Calculated properties

gas-phase reaction Hf(CH3O)(MeCp)2(CH3) + SiH(NH2)3 → HfH(CH3O)(MeCp)(CH3) + Si(NH2)3(cyclo[C(CH3)CHCHCHCH]), second reactant: a molecular model of a hydride on nitride; surface modeled: silicon nitride by ωB97X-D3(BJ) -> interatomic distance R(Hf-H) of the newly created bond in the first product 1.87 Å, first-product Mayer bond order for the newly created Hf–H bond 0.96, q_Hirshfeld(Hf) in product 1 0.61 e, length of the new silicon–carbon bond in the second reaction product 1.92 Å, MBO(Si–C) for the new bond in the second product 0.86, net charge on Si in the second product from Hirshfeld population analysis 0.45 e